Computed values

Formula  Space group  System  Functional  WF [eV]
ScFeCo2 (311)  Fm-3m, No. 225  -  r2SCAN  3.4
LaB2C2 (112)  P4/mbm, No. 127  -  r2SCAN  2.1
HfTaSe (001)  P4/nmm, No. 129  -  r2SCAN+rVV10  4.0
thorium monoantimonide (ThSb)  Fm-3m, No. 225  (100) facet  r2SCAN+rVV10  3.5